At the RPBE level, the symmetrical tilt grain boundary (22-41)[1-100] in hcp ruthenium (remark: not checked against measurements) shows a work of separation of 4.51 J/m².

According to RPBE, the Σ9 (110)/(-7-78)[1-10] asymmetric tilt grain boundary in bcc Mo (remark: not checked against measurements) has a work of separation of 3.43 J/m².